Simulation summary

formula & space group & case & functional & result \\
\hline
CuAl & R-3m & - & PBEsol & DOS within ~0.4 eV of E$_{F}$ 0.335 states/eV per atom \\
Nb$_{2}$CAs MAX phase & - & neutral As-on-C antisite, 32-atom supercell & vdW-DF-C09 & DOS within ~0.4 eV of E$_{F}$ 0.367 states/eV per atom \\
Pt$_{2}$Ni$_{2}$SiGe$_{3}$ & Pm, monoclinic & - & PBEsol & DOS within ~0.4 eV of E$_{F}$ 0.327 states/eV per atom \\
Ta$_{4}$Nb$_{2}$N$_{3}$ & C2/m, monoclinic & - & r2SCAN & DOS within ~0.4 eV of E$_{F}$ 0.367 states/eV per atom \\
Ti$_{2}$CN & P4/mmm, tetragonal & neutral missing C atom, 32-atom supercell & WC & DOS within ~0.4 eV of E$_{F}$ 0.314 states/eV per atom \\
C15b Be$_{5}$Au & - & Si-for-Be substitution (6-fold site), 5% Si doping & WC & DOS within ~0.4 eV of E$_{F}$ 0.166 states/eV per atom \\
ThNiIn & P$\bar{6}$2m, hexagonal & Pt-for-Ni substitution (next to 3 In and 6 Th), 11.1% Pt doping & r2SCAN & DOS within ~0.4 eV of E$_{F}$ 0.551 states/eV per atom \\
CaMg$_{4}$Y & F$\bar{4}$3m, cubic & Mn-for-Mg substitution, 1 of 16 replaced & optB86b-vdW & DOS within ~0.4 eV of E$_{F}$ 0.855 states/eV per atom; electron spin polarization in an energy window around E$_{F}$ -9.76 %; maximum site-projected spin moment 3.656 μB \\